monoclinic LaGdAc2O6 (Pm) / r2SCAN meta-GGA / ρ 8.31 g cm⁻³ / formation energy ΔEcp relative to the most competing phases 32 meV per atom / E_coh per atom 6.82 eV atom⁻¹
(112) reidite-type hafnium silicate surface / r2SCAN+rVV10 / surface formation energy 1.79 J m⁻²
Y2CdSe4 (P2/c) / r2SCAN meta-GGA / E_f -1.75 eV atom⁻¹
rhombohedral GaNbN2 (R3m) / HSE06+D3 / magnetic moment per atom 0.00 μB per atom
Nd2MgTiO6 (R-3) / HSE06 hybrid DFT (remark: 4f levels left out) / calculated smallest valence-to-conduction band separation at the same k-point 4.99 eV
beta-GaAlO3 / r2SCAN meta-GGA / K0 193 GPa
Li2PbZn3Cl12 (P2/m), (001) surface / r2SCAN+rVV10 / semilocal ionization energy 7.92 eV / electron affinity χ from a semilocal functional 6.51 eV
(010) orthorhombic BaThBi4 surface (Cmcm) / r2SCAN+rVV10 / surface formation energy 0.82 J m⁻²
cubic Na3B7O12 (I-43d) / r2SCAN+U ΔSCF / Eu(II) luminescence Stokes shift 0.25 eV
(10-13) CdI2-type magnesium iodide surface / r2SCAN+rVV10 / surface formation energy 0.22 J m⁻²
α-Ta5Si3 (I4/mcm), (110) surface / r2SCAN+rVV10 / surface formation energy 3.14 J m⁻²
GeO2 grown in a hydrogen ambient (10^−0.3 bar, 800 °C, anion share 1) with Ga at a doping level of 10^15 cm⁻³ and given a post-growth anneal at 430 °C / HSE (33% exact exchange) with charged-cell correction (remark: hydrogen from H2 or its compound with the anion, whichever gives it the lower chemical potential) / acceptor binding energy 0.682 eV
tetragonal OsRh5P3 (I-4m2) / r2SCAN meta-GGA / ρ 10.52 g cm⁻³ / formation energy ΔEcp relative to the most competing phases 75 meV per atom / E_coh per atom 5.73 eV atom⁻¹ / electronic density of states at the Fermi level N(EF) 0.44 per eV per atom
Li4TiS4 (I-4), no spin / r2SCAN+rVV10 / E_f -1.44 eV atom⁻¹
ThSiTe (Imm2), (010) surface / r2SCAN+rVV10 / valence band maximum below the vacuum level 5.19 eV
SiGe grown at 900 °C with 25% Ge and Ga doping of 10^19.85 cm⁻³ / r2SCAN (remark: an upper limit) / base-10 logarithm of the compensating charge per cubic centimeter 12